monoclinic KBiP2S7(100) slab in No. 14, terminated by S over S and BiS, from the bulk band edges | r²SCAN+rVV10 | ionization potential 6.68 eV
CdxZn1−xGeP2 (x = 0.375) in No. 122, randomly mixed alloy | HSE06 hybrid DFT | computed Eg (with SOC) 1.92 eV | computed direct gap Eg^dir 2.01 eV | computed bandgap bowing coefficient b 0.14 eV
tetragonal La3Si6N11(111) slab in No. 100, terminated by a half layer of N over La, from the bulk band edges | r2SCAN meta-GGA | EA 2.19 eV
orthorhombic NaLaGa4S8 in No. 70, sulfur vacancy, site 32h at 0.0 0.0 0.58 | r²SCAN with HSE06 band edges (remark: further charges may be stable) | number of unpaired electrons in the +2 charge state 0.00 | number of unpaired electrons in the 0 charge state 0.00 | number of unpaired electrons in the -1 charge state 1 | number of unpaired electrons in the -2 charge state 0.00
urusovite CuAlO(AsO4), (100) face, terminated by Cu over O | r2SCAN meta-GGA | γ_surf 0.91 J/m²
In2SbAs in I-42d, (101) surface, ending in half a plane of Sb over In | r²SCAN+rVV10 | average surface energy 0.75 J/m² | half the trace of the mean surface stress tensor (tensile positive) 1.1 N/m
monoclinic rubidium fluorosulfite(001) slab in No. 11, terminated by 2 O over Rb, from the bulk band edges | r2SCAN meta-GGA | EA 1.75 eV
tetragonal Na2Li(NH2)3 in No. 84, nitrogen vacancy, site 8k at 0.2 0.72 0.34 | DD-RSH-CAM (remark: further charges may be stable) | (+1/0) level relative to the valence band maximum 6.17 eV | (+1/0) level's depth below the conduction band minimum 0.03 eV
triclinic Sr3Ge2B6O16 in No. 2, oxygen vacancy, site 2i at 0.33 0.93 0.2 | r²SCAN with HSE06 band edges (remark: further charges may be stable) | E_ZPL (hole capture, initial charge 0) 3.74 eV | Franck-Condon shift dFC for capture of a hole by a center of charge 0 2.63 eV | average vibrational quantum for hole capture by a center of charge 0 81 meV | classical barrier ΔEb for non-radiative hole capture in the 0 charge state 0.12 eV
gallium nitride, nitrogen-site oxygen | HSE06 hybrid DFT (remark: further charges may be stable) | (+1/0) level's depth below the conduction band minimum 0.03 eV [lab value: GaN (P63mc): defect level below the conduction band = 32.6 meV (for O, shallow donor, tentative O assignment, optical measurements)]
cubic yttrium oxide in No. 206, interstitial zinc diffusion, bixbyite, q=+2 | r2SCAN meta-GGA | energy barrier for three-dimensional migration 0.72 eV
orthorhombic YSi3N5 in No. 19, nitrogen vacancy, site 4a at 0.18 0.7 0.7 | HSE06 hybrid DFT (remark: further charges may be stable) | (+3/+1) level relative to the valence band maximum 1.30 eV | (+3/+1) level's depth below the conduction band minimum 3.85 eV | (+1/-1) level relative to the valence band maximum 3.60 eV | (+1/-1) level's depth below the conduction band minimum 1.55 eV | (-1/-3) level relative to the valence band maximum 4.86 eV | (-1/-3) level's depth below the conduction band minimum 0.28 eV
monoclinic Sr2GaSiP in No. 11, phosphorus vacancy, in the growth that favours it most | r²SCAN+rVV10 with HSE06 band edges (remark: further charges may be stable) | formation energy ΔEf with the Fermi level at the center of the bandgap 0.13 eV
rhombohedral Ca4NiO6 in No. 167, hydrogen interstitial | r²SCAN with HSE06 band edges | number of unpaired electrons in the +1 charge state 0.00 | number of unpaired electrons in the 0 charge state 1
monoclinic Ge2SiAs3 in No. 12 | r²SCAN+rVV10 | vertical distance between the top and bottom atoms of a layer 4.92 angstrom | interlayer d-spacing of the bulk 6.87 angstrom | closest interlayer contact distance 3.57 angstrom
Cd4SeS3 in Pmn21, Cd vacancy, site 2a at 0 0.16 0 | HSE06 hybrid DFT (remark: further charges may be stable) | (+2/0) level relative to the valence band maximum 0.77 eV | (+2/0) level's depth below the conduction band minimum 1.27 eV | (0/-2) level relative to the valence band maximum 0.93 eV | (0/-2) level's depth below the conduction band minimum 1.11 eV
trigonal BaMg5Bi4 in No. 164, barium vacancy, in the growth that favours it most | r²SCAN+rVV10 with HSE06 band edges | E_f(q = 0, EF = E_VBM) 1.22 eV | E_f(q = -1, EF = E_VBM) 1.22 eV | E_f(q = -2, EF = E_VBM) 1.25 eV
ZrAuIn in F-43m, (311) surface, ending in half a plane of Au over In, from the bulk band edges | r2SCAN meta-GGA | ionization potential 4.55 eV
monoclinic Cu2Al2SeS3(110) slab in No. 5, terminated by Se over Al, from the bulk band edges | r2SCAN meta-GGA | ionization potential 5.58 eV
kyanite (Al2SiO5), neutral oxygen vacancy, site 2i at 0.03 0.29 0.05, O-rich | r2SCAN meta-GGA | formation energy 6.42 eV
Mn3Au11 in C2/m, (001) surface, ending in Au over Au, Mn, Au, Au, Au, Au, Mn, Au, Au, Au and Mn and, on the other side, ending in Au over Au, Mn, Au, Au, Au and Mn | r2SCAN meta-GGA | average surface energy 1.19 J/m² | half the trace of the mean surface stress tensor (tensile positive) 1.3 N/m
trigonal BiScTeO6(0001) slab in No. 163, terminated by a half layer of Bi over 3 O | r2SCAN meta-GGA | outward displacement of the outermost Bi atoms relative to the slab centre -0.47 angstrom
orthorhombic Ti2Ge3Si(001) slab in No. 51, terminated by Ge over Ti, pattern: 1 of 2 that end so | r2SCAN meta-GGA | workfunction 4.21 eV
monoclinic La2Cu(SeO3)4 in No. 14, neutral selenium vacancy, site 4e at 0.13 0.17 0.37, Se-rich | r2SCAN meta-GGA | formation energy 4.77 eV
orthorhombic MgHf2O5(001) slab in No. 63, terminated by a half layer of MgO over O | r2SCAN meta-GGA | E − E_VBM of occupied surface states 0.33 eV | surface LUMO depth below the bulk conduction band minimum 0.47 eV | isotropic surface stress f (tensile positive) 0.3 N/m
zircon (ZrSiO4), nitrogen–lanthanum defect pair (N_O–La_Zr) | r2SCAN meta-GGA (remark: La_Zr–N_O(+5) may not be converged; the host may rearrange around La_Zr–N_O(+5); N_O(+5) can rearrange into a lower defect; N_O(+5) may not be converged; the host may rearrange around N_O(+5)) | complex binding energy for La_Zr× + N_O••••• -> (La_Zr–N_O)••••• (positive = bound) 0.38 eV
Ta3N5 in Cmcm, Si on Ta's site, site 8f at 0 0.13 0.56, in equilibrium with the phases into which the crystal would decompose | r²SCAN with HSE06 band edges (remark: further charges may be stable) | formation energy ΔEf with the Fermi level at the center of the bandgap 2.83 eV
L10 FeNi | r2SCAN meta-GGA | local magnetic moment on Fe 2.95 μB | local magnetic moment on Ni 0.76 μB [lab value: Fe0.5Ni0.5 (alloy, Fm-3m): ordered moment = 2.54 μB (single crystal, for Fe, 300 K, disordered, neutron scattering), ordered moment = 0.78 μB (single crystal, for Ni, 300 K, disordered, neutron scattering)]
cubic BAs in F-43m, Si on As's site next to a vacancy of As | HSE06 hybrid DFT (remark: Si_As–v_As(0) can rearrange into a lower defect; v_As(+1) can rearrange into a lower defect) | complex binding energy for p-type limit, EF = Ev (positive = bound) 0.47 eV
tetragonal Ba7Bi3O2(103) slab in No. 139, terminated by a half layer of Bi over Ba | r²SCAN+rVV10 | outward displacement of the outermost Bi atoms relative to the slab centre -0.39 angstrom
Ruddlesden-Popper barium orthostannate, barium-site potassium, in the growth that favours it most | r²SCAN with HSE06 band edges (remark: further charges may be stable) | E_f(q = +1, EF = E_VBM) 1.20 eV | E_f(q = 0, EF = E_VBM) 1.18 eV | E_f(q = -1, EF = E_VBM) 2.06 eV
triclinic Rb3Pr3P4S16 in No. 2, rubidium on the praseodymium site, site 2i at 0.26 0.72 0.26 | r²SCAN+rVV10 with HSE06 band edges (remark: 4f levels left out) | (-1/-2) level relative to the valence band maximum 1.27 eV | (-1/-2) level's depth below the conduction band minimum 2.00 eV